DFT results

Compound, Symmetry, Method, Result
Na2AgNiF6, P21/c, r2SCAN+U, hole effective mass perpendicular to the ab plane 0.87 m_e; effective mass of holes in the b direction 3.4 m_e; hole effective mass along a 4.0 m_e
AgCsSe4, "P212121, no. 19", r2SCAN+rVV10, hole effective mass along a 1.4 m_e; hole effective mass along c 2.4 m_e; effective mass of holes in the b direction 8.9 m_e